crystal, case, functional, remark, result
bare Ru(0001), "reaction C4H9S* + H2O → BuSH + OH* at a full inhibitor layer of butanethiol (bound by BuSH → C4H9S* + ½ H2; 5.7 per nm²), 1.57 nm² cell", r2SCAN+rVV10, this method missed its lab check on layers' densities and losses, "reaction energy (from the separated reactants to the adsorbed products) 0.85 eV; reaction energy (from the separated reactants to the separated products) 2.15 eV; reaction energy (from the separated reactants to the separated products, with the surface annealed) 1.51 eV; desorption energy of the gaseous product 1.30 eV"
HI(a) + F(a) → HF(a) + I(a) on W(110), -, RPBE//rev-vdW-DF2, not checked against measurements, reaction energy (each species adsorbed separately) -0.90 eV